Calculated properties

At the hybrid DFT (HSE06) level, H interstitial close to the Si(110)/SiO2 interface (d = 0.1 Å into Si from interface 2, 2-fold Si coordination for q = +1, 1-fold for q = -1) (remark: one site in one model; a metastable level; its depth differs with its charge; this method missed its lab check; includes rebonding) shows a vertical transition level relative to the Si valence band maximum, q = 0 → +1 of -0.12 eV, a reorganisation energy released in charge state +1 after vertical charge transition from 0 of 1.07 eV and a configuration coordinate displacement ΔQ for the +1/0 transition of 5.3 amu^½ Å.